r²SCAN predicts that BeGeO3 in C2/m has a ΔHf of -2.23 eV atom⁻¹.
HSE predicts that B-Nb2O5 (remark: without LO-TO splitting) has a highest Γ-point phonon frequency of 966 1/cm. As measured, it has a highest zone-centre phonon of 935 cm⁻¹ (B, 298 K).
r²SCAN predicts that Rh3PbSn2 in P-62m has a mass density of 10.47 g/cc, a formation energy ΔEcp relative to the most competing phases of -29 meV per atom, a cohesive energy per atom of 4.68 eV atom⁻¹ and a DOS at EF of 0.26 per eV per atom.
GGA-PBE gives orthorhombic PdMg2 in Pnma, No. 62 (wavelength: 633, thickness: 10) a chroma C* of 14, a solar absorptivity of a planar surface of 22 %, a visible light transmission (VLT) at 10 nm film thickness of 44 %, a width of the photon-energy interval showing hyperbolic behaviour of 0.00 eV and a reflectance difference between polarizations at 633 nm of 5 points.
r²SCAN predicts that delafossite YCuO2 in R-3m (remark: without LO-TO splitting) has a highest Γ-point phonon frequency of 679 1/cm.
r²SCAN gives CaDyAlO4 in I4mm a mass density of 6.26 g/cc and a formation energy ΔEcp relative to the most competing phases of 18 meV per atom.
r²SCAN gives cubic Al3Sc5O12 in Ia-3d, No. 230 a volume per atom of 10.8 Å³/atom.
HSE predicts that monoclinic Be2GeF6 in C2, No. 5 has a calculated Eg^dir of 6.75 eV.
r2SCAN+rVV10 gives Sn3I8Cl12 in C2 a volume per atom of 36.7 Å³/atom.
vdW-DF-cx predicts that rhombohedral SnBi2Te4 in R-3m, No. 166 has a mass density of 7.54 g/cc and a formation energy ΔEcp relative to the most competing phases of -10 meV per atom. In the lab, it shows a density of 7.49 g/cm³ (trigonal, calculated from lattice parameters).
r2SCAN+rVV10 gives orthorhombic AgCsCl2 in Cmcm, No. 63 a calculated Eg^dir of 3.24 eV.
r2SCAN+rVV10 gives tetragonal FeAgSe2 in P-4m2, No. 115 an electron density-of-states effective mass of 2.49 mₑ, an effective electron mass mn* in the direction of lowest mass of 1.85 mₑ, a heaviest principal electron mass of 4.30 mₑ, a vertical energy gap from the conduction band edge to the next band up of 0.41 eV, a hole density-of-states effective mass of 2.65 mₑ and a lowest hole effective mass in any crystal direction of 0.66 mₑ.
HSE06+D3 gives RbAgTe in P4/nmm a calculated Eg^dir of 1.76 eV, a mass density of 5.87 g/cc and a formation energy ΔEcp relative to the most competing phases of 9 meV per atom.
r²SCAN predicts that tetragonal CdLaSb2 in P4/nmm, No. 129 has a magnetization M of 0.00 μB/atom.
r²SCAN gives rhombohedral Bi2PbPo2Te2 in R-3m, No. 166 an ion-clamped dielectric constant of 33.05.
GGA-PBEsol predicts that LaBC5 in Amm2 has a direction-averaged CLTE (PBEsol, full QHA, T = 300 K) of 5.4 10⁻⁶/K and a fraction of the positive thermal expansion canceled by negative-Grüneisen modes at room temperature (PBEsol) of 0.0 %.
r2SCAN+D3 predicts that Lu2PtH2Se in P-6m2 has a magnetization M of 0.00 μB/atom.
r²SCAN predicts that rhombohedral Ti2MgCaO6 in R-3, No. 148 has a calculated Eg of 4.04 eV.
r²SCAN predicts that tetragonal Ir2LuB2 in I4/mmm, No. 139 has a mass density of 14.77 g/cc, a cohesive energy per atom of 6.95 eV atom⁻¹ and a DOS at EF of 0.254 per eV per atom.
r²SCAN predicts that orthorhombic In2PbS4 in Pnma, No. 62 has a ΔHf of -0.75 eV atom⁻¹.
r²SCAN gives tetragonal InRh2Sc in P4/mmm, No. 123 a line resistivity at 8 nm linewidth and 300 K (square cross-section, r2SCAN) of 24.7 μΩ-cm.
GGA-PBE predicts that hexagonal PtSr in P6_3/mmc, No. 194 has a magnetization M of 0.00 μB/atom.
r²SCAN predicts that cubic Ta2Hf2Ca3O12 in Pn-3, No. 201 has a ΔHf of -3.46 eV atom⁻¹.
anisotropic Eliashberg theory in PBEsol gives tetragonal GaIrLa in I4_1md, No. 109 a Tc obtained by solving the anisotropic Eliashberg equations of 3.2 K.